Ge₂SiO₆ (space group C2/c), electron carriers | r2SCAN with spin–orbit coupling | maximum PF/τ at 300 K 2.9 ×10¹⁰ W/(m K² s) | maximum PF/τ at 600 K 8.1 ×10¹⁰ W/(m K² s) | maximum PF/τ at 900 K 14 ×10¹⁰ W/(m K² s)
Mg5TeSe4 (space group I-4m2), electrons | r2SCAN with spin–orbit coupling | maximum power factor divided by relaxation time at 900 K with a Seebeck coefficient magnitude of at least 100 μV/K 8.8 ×10¹⁰ W/(m K² s)
Ag2HgSiTeS3 (space group Cm), electrons | HSE06 with spin–orbit coupling | maximum PF/τ at 300 K 3.0 ×10¹⁰ W/(m K² s) | maximum PF/τ at 600 K 12 ×10¹⁰ W/(m K² s) | maximum PF/τ at 900 K 24 ×10¹⁰ W/(m K² s)
ZnCrO4 (space group Cmcm), holes | HSE06 with spin–orbit coupling | maximum power factor divided by relaxation time at 300 K with a Seebeck coefficient magnitude of at least 100 μV/K 4.9 ×10¹⁰ W/(m K² s)